Nb1 O4 Ru1 (Cmmm, #65) | AM05 | magnetization M 0.1 μB/atom
Ba1 Ge1 K2 O4 (I-4, #82), at 3 GPa | HSE06@PBE | calculated band gap 4.9 eV
Ga4TeSeS2 (P3m1) | PBE+D3(BJ) | electron effective mass m* 0.14 m₀
Hf1 La1 N1 O2 (I212121, #24) | SCAN | m_h* (harmonic average over directions) 1.164 m₀
Fe1 Ni1 O2 (C2/m, #12) | SevenNet-l3i5 (machine-learned potential) (remark: doubtful: it relaxed to a cell whose proportions differ from the given one's by over 8%) | Voigt–Reuss–Hill shear modulus 46.54 GPa | isotropic Young's modulus in the Voigt–Reuss–Hill (VRH) scheme 130.4 GPa | VRH Poisson's ratio 0.401 | polycrystalline longitudinal sound velocity 6.864 km/s | polycrystalline transverse sound velocity 2.787 km/s | Θ_D (elastic) 433.9 K
orthorhombic CoP | LAK | D(E) averaged from about 0.2 eV below to about 0.2 eV above E_F 0.491 states/eV per atom
Co1 Mo1 Ni1 Si6 (P3m1, #156) | SevenNet-0 (machine-learned potential) | bulk modulus K 174 GPa
Ag1 Bi3 Na2 S6 (C2/m, #12), +0.5% biaxial strain in the (001) plane | GGA-PBE | cell volume per atom 24 A^3/atom
Ge1 O8 Si1 Sn2 (P2, #3) | SevenNet-0 (machine-learned potential) | lowest zone-center optical phonon frequency (negative if imaginary) 140.0 cm⁻¹
Al2 N1 P1 (P3m1, #156), at 15 GPa | DFT-LDA | ΔV/V_0 -9.559 %
PtNiGeSi (Pm), -0.75% uniaxial strain along [010] | GGA-PBE | cell volume per atom 14 A^3/atom
Ba2 O9 Pb1 Sn3 (P4/mmm, #123), at 2.5 GPa | PET-MAD-S 1.6 (machine-learned potential) | cell volume per atom 14 A^3/atom